DFT results

beta-Si<sub>3</sub>N<sub>4</sub> [P6<sub>3</sub>/m], B–vacancy defect pair (B<sub>Si</sub>–v<sub>N</sub>), charge +1, spin 1/2, on the N site with 3 Si at a mean 1.73 Å, about Cs symmetry, nucleus: N with 3 Si at 1.73 to 1.75 Å, 3.36 Å from the atom with the most spin, mean of 2 alike
functional: hybrid DFT (HSE06)
remark: this charge is never the stable one
isotropic ¹⁴N hyperfine coupling a: 1.11 MHz
axial ¹⁴N hyperfine coupling b (A∥ = a + 2b): 0.93 MHz
quadrupole coupling eQVzz/h of ¹⁴N: -1.99 MHz
field-gradient asymmetry η: 0.10
net spin on the atom (in its Voronoi cell): 0.023 electrons
net s spin on the atom (in its PAW sphere): 0.001 electrons